| compound | case | functional | remark | result |
|---|---|---|---|---|
| amorphous Al3O3N | reaction Al-O + H2 → Al-H + H-O of one molecule with one Al-O bond, at one 1.78 Å bond picked for a low product, with the attacked Al bonded to 4 O and 1 N, and the leaving O to 3 Al at angles of 131° and 134° to the bond | r²SCAN+rVV10 | a learned potential made the glass; other bonds change too; the attacked bond doesn't fully break | ΔE_ZPE for the reaction (starting from the free gas and the empty glass) 0.26 eV |
| alpha-cristobalite SiO₂ (101) surface carrying 4.9 × 10¹⁴ single silanols/cm² | band of the O-H stretch of OH bonded to Si (one mode per cell) at the reacting site after the step Al-O-H* + HfCl4 → Al-O-HfCl3* + HCl (earlier: AlMe3 monomer binds at O-H and loses Me as CH4, then H2O replaces the grafted group's Me with OH, releasing CH4 (twice)), 1.6 nm² supercell | GGA-PBEsol | such values missed their lab check in r2SCAN+rVV10; the product may have lower forms | ω_harm 3658 cm-1 |